r²SCAN predicts that cubic lutetium oxide (LuO) (Fm-3m) has an average volume per atom of 12.8 Å^3/atom.